Task: estimate the PBEsol result for Mn3Ga3C (Pbcm).
Answer: total magnetic moment per atom 0.0 μB per atom

Task: estimate the r2SCAN result for Re3Tc5OsGe (Pm).
Answer: total magnetic moment per atom 0.0 μB per atom

Task: estimate the r2SCAN result for LuFeSi2 (Cmcm).
Answer: total magnetic moment per atom 0.0 μB per atom

Task: estimate the r2SCAN result for Sc4B3Bi (P3m1) (remark: the magnetic order is undecided).
Answer: total magnetic moment per atom 0.1 μB per atom

Q: What does r2SCAN+U+rVV10 give for Fe2O(SO4)2 (C2/m)?
A: The total magnetic moment per atom is 0.0 μB per atom.

Q: What does r2SCAN+U give for Y2Ni2O5 (Cmcm)?
A: The total magnetic moment per atom is 0.0 μB per atom.

Task: estimate the r2SCAN result for Sc2FeRh4AlB2 (P4/mmm).
Answer: total magnetic moment per atom 0.2 μB per atom

Task: estimate the r2SCAN result for Mn4GaGe (P2/m).
Answer: total magnetic moment per atom 0.0 μB per atom

Q: What does r2SCAN give for Ca3Zr4As3 (C2/m)?
A: The total magnetic moment per atom is 0.0 μB per atom.

Task: estimate the r2SCAN result for Ba2SrFeN3 (P-3).
Answer: total magnetic moment per atom 0.0 μB per atom

Task: estimate the r2SCAN result for Mg4In2O6(O2) (P1).
Answer: total magnetic moment per atom 0.0 μB per atom

Q: What does r2SCAN give for LaIn3O6 (P21/c)?
A: The total magnetic moment per atom is 0.0 μB per atom.

Task: estimate the r2SCAN result for As2Se3 (Pbcn).
Answer: total magnetic moment per atom 0.0 μB per atom

Task: estimate the r2SCAN+rVV10 result for Ni2MoSe5 (P2/c).
Answer: total magnetic moment per atom 0.0 μB per atom

Q: What does r2SCAN+rVV10 give for TiCu3P2 (P21/m) (remark: the magnetic order is undecided)?
A: The total magnetic moment per atom is 0.0 μB per atom.

Task: estimate the r2SCAN result for W2MnB2 (Cmmm).
Answer: total magnetic moment per atom 0.0 μB per atom